Computed values

Rh5 Sc3 [Cmmm]
functional: r2SCAN
imaginary dielectric function ε_2 (interband only) at 3 eV: 15
imaginary dielectric function ε_2 (interband only) at 5 eV: 12

Co3 Si1 V2 [P63/mmc]
functional: r2SCAN
max. atomic-sphere spin moment m_s: 1.45 μ_B
stabilization energy of the best altermagnetic state over the best competing magnetic state: -56 meV per magnetic atom

Br8 K1 Mn1 Pb2 [P2/m]
functional: r2SCAN+U+rVV10
K 3p electron count per atom (filled states): 6.0
band center ε_3p − E_F of occupied K states: -12.01 eV
Pb 6s electron count per atom (filled states): 1.9
band center ε_6s − E_F of occupied Pb states: -6.63 eV
Pb 6p electron count per atom (filled states): 1.4
Mn 3d electron count per atom (filled states): 5.2

As1 K1 O6 Te1 [P312]
functional: HSE06
calculated smallest valence-to-conduction band separation at the same k-point: 5.11 eV
calculated band gap including spin-orbit coupling: 4.92 eV
calculated spin-orbit-corrected direct band-gap energy: 5.11 eV

Ga2 O12 Ru1 Sr6 [C2/m]
functional: r2SCAN
electric field gradient (EFG) V_zz at gallium nuclei: -4.19 ×10²¹ V/m²
gallium electric field gradient (EFG) asymmetry parameter: 0.30
modulus of the gallium nuclear quadrupole coupling e²Qq/h: 17.3 MHz
maximum gallium nuclear quadrupole resonance (NQR) frequency: 8.79 MHz
electric field gradient (EFG) V_zz at ruthenium nuclei: -11.5 ×10²¹ V/m²
ruthenium electric field gradient (EFG) asymmetry parameter: 0.50

K3 O6 Pa1 Pb2 [P-3m1]
functional: r2SCAN
Pb–O nearest-neighbor distance: 2.17 Å
Pa–O nearest-neighbor distance: 2.18 Å
K–O nearest-neighbor distance: 2.85 Å

Ca8 Mg2 Pt1 [C2/m]
functional: r2SCAN
V/N: 34.1 Å^3/atom

Cs2GeS4 [C2/m]
functional: r2SCAN+rVV10
bulk modulus B_0: 18 GPa

Al1 Zn1 Zr2 [P4/mmm]
functional: r2SCAN
real dielectric function ε_1(633 nm): -0.47
imaginary part of the dielectric function at 633 nm: 16

LiCuHg2Br6 [P1]
functional: r2SCAN+rVV10
energy above hull (E_hull): 20 meV/atom
E_coh: 2.34 eV/atom
density: 6.01 g cm⁻³
formation energy with SOC: -0.721 eV/atom

C1 Ge2 La2 Sc2 [I4/mmm]
functional: r2SCAN
ρλ figure of merit along the worst transport axis: 166 ×10⁻¹⁶ Ω m²

HfRh4Zn2Sn [P4/mmm]
functional: r2SCAN
N(E_F): 0.19 per eV per atom

Be2 K2 O9 Si3 [P21/c]
functional: r2SCAN
bulk modulus B_0: 79 GPa

Hf1 Pd12 Sn3 [P4/mmm]
functional: r2SCAN
C_abs/V of a small sphere in water (400–700 nm): 13 μm²/μm³
C_abs/V of a small sphere in water (700–1350 nm): 2.9 μm²/μm³

Gd4FeO4Se4 [C2/m]
functional: r2SCAN
ΔH_f: -2.56 eV/atom

Ba2 Ga2 O5 [Imma]
functional: r2SCAN shifted to the HSE06 gap
RI at 589 nm (along a): 2.02
refractive index along the b axis at 589 nm: 2.07
refractive index n_c at 589 nm: 2.03

Fe2 Ga5 Sc4 [P2/m]
functional: r2SCAN
mean Bader effective charge Q_B of Sc: 1.44 e
mean Bader effective charge Q_B of Fe: -0.94 e
mean Bader effective charge Q_B of Ga: -0.77 e

Hf1 Sn1 Ti2 [P4/mmm]
functional: r2SCAN
calculated E_g: 0.00 eV

Br6 Rb2 Ru1 [Fm-3m]
functional: r2SCAN+rVV10 shifted to the HSE06 gap
α_dir(589 nm): 0.41 per μm
ideal solar conversion efficiency of a 0.5 micron thick PV cell without phonon-assisted absorption: 21.6 %

Cu3Se2S [Cc]
functional: r2SCAN
plasma frequency: 4.91 eV
square root of the mean-square Fermi velocity: 4.67 ×10⁵ m/s
ρ_0 × λ: 10.2 ×10⁻¹⁶ Ω m²
lowest Drude plasma frequency: 4.83 eV
ω_p,max: 5.04 eV
ρλ along the most favorable axis: 9.83 ×10⁻¹⁶ Ω m²

Cu3 O4 Ti1 [Pnnm]
functional: r2SCAN+U
max. atomic-sphere spin moment m_s: 0.68 μ_B
stabilization energy of the best altermagnetic state over the best competing magnetic state: -2.1 meV per magnetic atom

Pb4 Tl3 [I4/mmm]
functional: r2SCAN
first-neighbor distance r(Pb–Pb): 3.41 Å
Tl–Pb nearest-neighbor distance: 3.49 Å

KAgRe2O8 [C2/m]
functional: r2SCAN
K 3p electron count per atom (filled states): 6.0
occupied K 3p band centre relative to the VBM: -11.80 eV
Ag 4d electron count per atom (filled states): 9.9
occupied Ag 4d band centre relative to the VBM: -1.13 eV
Re 5d electron count per atom (filled states): 3.9
occupied Re 5d band centre relative to the VBM: -5.40 eV

Ag1 Mn1 O6 Pu1 [P-31c]
functional: r2SCAN shifted to the HSE06 gap
calculated onset energy in excess of the band gap E_g: 0.02 eV
direct-transition absorption onset at α = 10 × 10⁴ cm⁻¹: 1.58 eV
α_dir(589 nm): 21 per μm
ideal solar conversion efficiency of a 0.5 micron thick PV cell without phonon-assisted absorption: 32.0 %